A neutral Si interstitial in ordered Zr0.5Ti0.5Si [Pmn21] (pure-element reservoirs, 32-atom supercell) was studied in LDA (remark: doubtful: it includes the strain energy of another functional's geometry), where its E_f equals 2.75 eV.
Within LDA, a (11-20)-oriented surface of InGaAsSb [P3m1] (8.7-Å-thick slab) is found to have an E_vac − E_VBM of 5.09 eV.
Within MACE-MPA-0 (machine-learned potential), the (11-20) surface of La2FeAlO6 [R-3] (5.5 Å film) (remark: not the ground state) is found to have a surface energy γ of 0.86 J m⁻².
Within r²SCAN, Pt6GeSi5 [Pm] (remark: doubtful: it includes the strain energy of another functional's geometry) is found to have a ΔHf of -0.57 eV/atom.